First-principles data

Ag1 O3 Se1 [No. 11] by r²SCAN → density 6.263 g/cm³, mean distance to the nearest neighbour 1.865 Å, lattice constant a 5.318 Å, lattice constant b 7.046 Å, lattice constant c 6.798 Å, β of the conventional cell 102.1 °
SnTi$_{4}$C$_{2}$Se [P-6m2, no. 187], in the unit cell of Zr$_{4}$SnC$_{2}$Se by HSE06 → density of states within about 0.2 eV of the Fermi level 0.445 states/eV per atom
MoWFe6Si4 [I4/mmm] by PET-OMat-S (machine-learned potential) → formation energy -0.3 eV per atom
Mg$_{3}$PbSSe$_{3}$ [Pmm2, no. 25] by LDA → formation energy -1.0 eV per atom